Simulation summary

With TASK, we obtain for Sn on Ga's site near the interface of amorphous HfO2 on amorphous InGa3Zn2O8 (6.3 Å into the amorphous InGa3Zn2O8 from interface 1) (remark: one site in one model; shallow levels aren't counted) a stable charge across the gap of amorphous InGa3Zn2O8 of 1 e.

With ωB97M-V//ωB97X-D3(BJ), we obtain for the gas-phase dissociation Hmmp⁺ → CH3OCHC(CH3)2OH⁺ + H (parent molecule: 1-methoxy-2-methyl-2-propanol) (remark: not checked against measurements) a dissociation energy at 0 K of 1.60 eV.

Calculations on the gas-phase DEA reaction CHClBr2 + e⁻ → CClBr2⁻ + H with ωB97M-V//ωB97X-D3(BJ) (remark: not checked against measurements) yield a thermochemical threshold energy at 0 K of 1.77 eV.

With ωB97M-V with measured sublimation enthalpies and rev-vdW-DF2's formation energy of the solid, we obtain for the reaction Ru(tmm)(CO)3(g) + 6 Al(CH3)3(g) → RuAl6(s) + CH3CCH(g) + 1/2 C2H2(g) + 3 CO(g) + 1/2 H2(g) + 18 CH3(g) (tmm: trimethylenemethane) (remark: this method missed its lab check) a reaction enthalpy at 298 K of 32.97 eV.

With r2SCAN+rVV10, we obtain for the etch step (*N)2(*NH)ZrF + H2O(g) → (*N)2ZrF(OH)···*NH2 (H2O adding across the Zr-N back bond (to *NH); Zr in place of the reacting Si atom; the site also has a dative bond to *NH) on β-Si3N4(0001) with 6.0 NH2 and 6.0 NH per nm² (1.50 nm² cell) a length of the new Zr-O bond in the product of 2.07 Å and a length of the new N-H bond in the product of 1.02 Å.

Calculations on R-stacked bilayer MoS2 halfway between the AbA BcB and AbA CaC stackings (stacking written from the bottom layer up, anion sites capitalized, field D/ε0 applied normal to the layers, positive toward the top, no relaxation in the field) with LDA (remark: not checked against measurements) yield an energy relative to AbA BcB stacking at 2 V/nm of 18.74 meV per unit cell.

With transition-state theory on rev-vdW-DF2//r2SCAN+rVV10, we obtain for (tert-butyl)(dimethylamino)dimethylsilane adsorbed on amorphous SiO2 with 4.1×10¹⁴ OH/cm² (1.45 nm² supercell, gas pressure 10 Pa) (remark: not checked against measurements; one patch of a glass that a learned potential made; the slab has a lower form) a log10 of the equilibrium fractional coverage by the intact molecule, ignoring reactions (250 °C) of -6.3.

With RPBE//r2SCAN+rVV10, we obtain for the reaction H* + H* → H2(g) (recombinative desorption) at neighbouring atoms of two dimers in one row (Ge-H and Ge-H) on otherwise clean 2×1-reconstructed Ge(001) with the first atom's dimer partner replaced by one B atom (2.56 nm² slab cell) (remark: not checked against measurements) a reaction energy (to the separated products) of 0.56 eV, a reaction energy (to the adsorbed products, before desorption) of 0.58 eV and a desorption energy of the gaseous product of -0.02 eV.